Simulation summary

| Crystal | Symmetry | System | Functional | Result | experimental value |
|---|---|---|---|---|---|
| monoclinic Ge4 Ni1 Pd1 Pt2 | P21 | superlattice with a 2 + 2 repeat | LDA | density of electronic states g(E) within roughly 0.4 eV on either side of the Fermi level 0.322 states/eV per atom | - |
| Si4C2SnGe | Pm | 2 + 2 superlattice | PBE | average distance from Ge to its 3 nearest neighbors 2.112 Å; average distance from Sn to its 3 nearest neighbors 2.220 Å | - |
| A-type Y2O3 | - | - | WC | calculated E_gap 4.15 eV | Y2O3 (Ia-3): band gap = 5.6 eV (approximate) |
| monoclinic Li2 O3 Se1 | Cc | - | SevenNet-0 (machine-learned potential) | E_f -1.56 eV per atom | Li2 O3 Se1 (phase not stated): formation enthalpy = -1031.8 kJ/mol (298 K, solution calorimetry) |